## Zn₃V₂O₈ (R3̄m, no. 166), (0001) in-plane biaxial strain of +1%
HSE06 results
strain perpendicular to the (0001) plane: -0.778 %

## NiGaSi₂O₆ (R3, no. 146), R3 atomic arrangement with 50% mixed pairs
PBEsol results
remark: doubtful
cell volume per atom: 9.7 Å^3/atom